Computed values

| crystal | space group | system | method | calculated energy gap [eV] |
|---|---|---|---|---|
| Ba2CeTiO6 | P4/mmm | on the lattice of Ba2CeZrO6 | hybrid DFT (HSE06) | 3.47 |